Calculated properties

HSE06 on r2SCAN geometries gives a Ga atom (bonded to 4 O; 3.40 Å from the defect) at an O vacancy holding one H (charge +1; as H on metal; the missing O was bonded to 1 In and 3 Zn; nearest metals Zn at 1.9 Å, Zn at 2.3 Å, In at 2.6 Å, Zn at 2.9 Å and Ga at 3.2 Å) in a-InGaZnO4 obtained at a quenching rate of 270 K ps⁻¹ (remark: such values missed their lab check; a learned potential made the glass; includes a lasting rearrangement of the glass) a gallium-71 quadrupolar coupling C_Q of 33.2 MHz.